Computed values

| crystal | space group | method | density of states N(E) averaged over approximately E_F ± 0.2 eV [states/eV per atom] | degree of spin polarisation around E_F [%] | maximum local spin moment [μB] |
|---|---|---|---|---|---|
| orthorhombic WNbCrN3 | Imm2 | LDA | 0.463 | 27.44 | 2.371 |